Calculated properties

Calculations on the (11-20) surface plane of nickel indium antimonide Ni4InSb (P-6m2) (8.6 Å film) with PET-OMat-S (machine-learned potential) yield a surface energy σ of 1.00 J/m².